formula	space group	method	remark	energy of mixing from Sc3Ru2Ni and Sc3Co2Ni in the P4/mmm structure [meV/atom]
Sc3CoRuNi	I4/mmm	LDA	doubtful: it includes the strain energy of another functional's geometry	-22.98